| Crystal | Symmetry | Case | lab value | Functional | Remark | Result |
|---|---|---|---|---|---|---|
| AuIn2 | C2/c | - | AuIn2 (Fm-3m): band gap 0 eV (a metal, no gap) | DFT-HSE06 | - | calculated band gap 0.00 eV |
| F6HgLi2Mg | R3 | uniaxial strain ε = +3% along [0001] | - | LDA (VWN) | - | calculated smallest valence-to-conduction band gap at the same k-point 2.916 eV |
| Ge2HfO8Zr | I-4m2 | (100) in-plane biaxial strain of -3% | - | ωB97X | - | calculated band gap 11.91 eV |
| CoRhRu2 | P2/m | - | - | SevenNet-l3i5 (machine-learned potential) | - | enthalpy of formation 0.17 eV atom⁻¹ |
| Al4NiRhRu2 | Pmm2 | uniaxial strain ε = -1% along [100] | - | HISS | - | mean atomic volume 12.6 A^3/atom |
| O4SiSn | P2/c | - | - | LDA (VWN) | - | calculated band gap 2.69 eV |
| YPdGa2 | R-3m | - | - | DFT-PBEsol | - | Debye temperature from elastic wave velocities 288.3 K |
| NbRhAl2 | P4/mmm | - | - | DFT-HSE06 | - | electronic DOS in a window of about ±0.2 eV centered on the Fermi energy 0.275 states/eV per atom; average Fermi velocity 7.337 10⁵ m/s |
| CO3Sb | R-3m | - | - | rVV10 | without LO-TO splitting | highest optical phonon frequency at Γ 1415 cm^-1 |
| BaNiSi2 | R3m | - | - | DFT-PBEsol | - | Debye temperature from elastic wave velocities 336.1 K |
| LaN2W | P4/mmm | - | - | r²SCAN+SOC | - | mean atomic volume 14.4 A^3/atom |
| CdMgS4Zn2 | P-42m | (001) in-plane biaxial strain of +1% | - | DD-r²SCANH | - | calculated smallest valence-to-conduction band gap at the same k-point 3.753 eV |
| CoNbO3 | R-3 | - | - | DFT-r2SCAN | not the ground state | conduction-band effective mass 2.62 m_e |
| AsF5Rb2 | I4mm | - | - | DFT-HSE06 | - | D_calc 3.488 g/cm^3; nearest-neighbor distance averaged over all atoms 2.162 Å; lattice parameter a 6.422 Å; length of lattice vector c 7.869 Å; Rb-site bond length averaged over the 10 nearest neighbours 3.064 Å |
| D03 Mg3Y | Fm-3m | - | - | vdW-DF-cx | doubtful: the k-mesh, or the interpolation on it, may be too coarse | electronic DOS in a window of about ±0.2 eV centered on the Fermi energy 0.466 states/eV per atom; average Fermi velocity 6.341 10⁵ m/s |
| Hf2MgN | Cmcm | in the Hf2ZnN lattice | - | mBEEF | - | electronic DOS in a window of about ±0.2 eV centered on the Fermi energy 0.377 states/eV per atom |
| AsPRu | Pmn21 | biaxially strained by +3% in the (001) plane, cell otherwise fixed | unstrained AsPRu (phase not stated): optical gap 0.8 eV (298 K, approximate, sintered powder, diffuse reflectance) | DFT-HSE06 | - | calculated band gap 0.92 eV |
| Bi3La3LuSb3Y2 | Cm | - | - | optB88-vdW | doubtful: it includes the strain energy of another functional's geometry | enthalpy of formation -1.10 eV atom⁻¹ |
| LiRhSbY | F-43m | - | - | optB88-vdW | - | enthalpy of formation -0.84 eV atom⁻¹ |
| LaMoN3 | Pmc21 | +0.8% uniaxial strain along [010] | - | DFT-r2SCAN | - | maximum distance from Mo to its first-shell neighbors 2.002 Å |
| N4Nb3O4Ta | Cm | - | - | DFT-r2SCAN | - | mean atomic volume 13.5 A^3/atom |
| Ca2SiF8 | C2/m | - | - | DFT-r2SCAN | - | D_calc 3.207 g/cm^3; nearest-neighbor distance averaged over all atoms 1.885 Å; lattice parameter a 9.184 Å; cell length b 7.019 Å; length of lattice vector c 4.434 Å; angle β between the conventional lattice vectors a and c 109.4 degrees |
| AgNb8 | I4/mmm | - | - | DFT-HSE06 | - | calculated band gap 0.00 eV |
| Bi6O12W | R-3 | shear strain of +4.5% between the [1-100] and [11-20] directions | - | DFT-PBEsol | - | calculated band gap 2.11 eV |
| Ga2Al3As4P | R3m | - | - | PET-OMat-S (machine-learned potential) | - | bulk modulus 67 GPa |
| B20-type manganese monogermanide | - | pressurized to 10 GPa | - | DFT-r2SCAN | without LO-TO splitting | highest optical phonon frequency at Γ 330 cm^-1 |
| CdHgMgTe4Zn | Cm | (010) in-plane biaxial strain of -2% | - | DD-PBE0 | - | calculated band gap 1.30 eV |
| Br4Cl2GeRb2 | C2/m | - | - | DFT-PBEsol | doubtful | static ε_r 7.6 |
| K2O8PbSe2 | R-3m | (11-20) in-plane biaxial strain of -0.8% | - | DFT-PBEsol | - | lowest q = 0 optical phonon frequency ν_opt (minus sign if imaginary) -30.88 cm^-1; ⟨ε_∞⟩ 3.334; n_avg (long-wavelength limit, mean over directions) 1.826 |
| B2HfRu2 | I4/mmm | pressurized to 8 GPa | - | DFT-r2SCAN | - | mean atomic volume 11.7 A^3/atom |
| AuCu3Pd2 | P4/mmm | - | - | DFT-PBEsol | - | enthalpy of formation -0.11 eV atom⁻¹ |
| AsCNaO | R-3 | - | - | DFT-r2SCAN | - | conduction-band effective mass 0.58 m_e |